α-titanium trichloride (R-3) was studied in r²SCAN+rVV10, where its net magnetic moment μ equals 0.2 μ_B/atom.

The (1 0 0) facet of Pt4Ni5 (I4/mmm) (d_slab = 3.9 Å) was studied in DFT-PBEsol (remark: doubtful), where its net magnetic moment μ equals 0.6 μ_B/atom.